At the rev-vdW-DF2 level, monoclinic GeSSnTe (space group Pm) (remark: doubtful) shows a mean electron effective mass of 0.27 m_e.

At the DFT-LDA level, a free-standing 2D crystal of rhombohedral H$_{2}$S$_{2}$SeTh$_{2}$ (space group R-3m) (3 monolayers) shows a mean electron effective mass of 0.65 m_e.

At the PBEsol+D3(BJ) level, tetragonal As$_{4}$Ca$_{4}$CsKRb$_{2}$ (space group I4mm) shows a mean electron effective mass of 0.24 m_e.

According to r2SCAN+rVV10, Co4Se4Br3Cl (space group P1) (remark: doubtful) has a mean electron effective mass of 0.62 m_e.

At the rVV10 level, a sheet of Hf3TiS4Se4 (space group Pm) (1 layer) (remark: doubtful) shows a mean electron effective mass of 0.50 m_e.

According to r2SCAN meta-GGA, monoclinic As$_{3}$Cd$_{2}$Ge$_{2}$P (space group C2) has a mean electron effective mass of 0.03 m_e.

At the HLE16 level, Rb2Na4AsP (space group Pmm2) shows a mean electron effective mass of 0.23 m_e.

According to MS2, monoclinic Al$_{5}$As$_{2}$Sb$_{3}$ (space group Cm) (remark: doubtful) has a mean electron effective mass of 0.38 m_e.

According to HISS, NiAsO4 (space group I41md) (remark: doubtful) has a mean electron effective mass of 1.88 m_e.

According to HSE06 hybrid DFT, triclinic Al$_{4}$As$_{4}$K$_{3}$O$_{2}$Rb (space group P1) (remark: doubtful) has a mean electron effective mass of 0.24 m_e.

According to rVV10, monoclinic Bi$_{4}$GeSnTe$_{8}$ (space group P2/m) has a mean electron effective mass of 0.12 m_e.

At the r2SCAN meta-GGA level, tetragonal AlLiS$_{2}$ (space group I-42d) shows a mean electron effective mass of 0.42 m_e.

According to HSE06 hybrid DFT, monoclinic HgNaSe (space group C2/m) has a mean electron effective mass of 0.23 m_e.

According to HSE06 hybrid DFT, InAlSeS (space group Pnma) has a mean electron effective mass of 0.24 m_e.

At the DFT-LDA level, Sb6S4Te5 (space group C2/m) shows a mean electron effective mass of 0.19 m_e.

At the r2SCAN meta-GGA level, trigonal MgO$_{8}$Sb$_{2}$SrZn (space group P3) shows a mean electron effective mass of 0.44 m_e.

According to HISS, Ga3Al2NP4 (space group Cm) (remark: doubtful) has a mean electron effective mass of 0.23 m_e.

At the r2SCAN meta-GGA level, monoclinic Al$_{8}$As$_{8}$GaInSb$_{2}$ (space group Pm) shows a mean electron effective mass of 0.12 m_e.

At the PBEsol+D3(BJ) level, a sheet of PbCdBr2I2 (space group C2/m) (1 layer) (remark: doubtful) shows a mean electron effective mass of 1.73 m_e.

At the rVV10 level, tetragonal BaGeLi$_{2}$O$_{4}$ (space group I-42m) shows a mean electron effective mass of 0.45 m_e.

At the HSE06 hybrid DFT level, MgBeSi2As2P2 (space group C2) shows a mean electron effective mass of 0.36 m_e.

According to TASK, a free-standing 2D crystal of monoclinic HfS$_{6}$SnTi (space group Cm) (3 monolayers) has a mean electron effective mass of 0.59 m_e.

According to DFT-LDA, CsRbMgFeH6 (space group P3m1) has a mean electron effective mass of 1.07 m_e.

At the LMBJ level, tetragonal CaS$_{2}$Sr (space group I4$_{1}$/amd) (remark: doubtful) shows a mean electron effective mass of 0.51 m_e.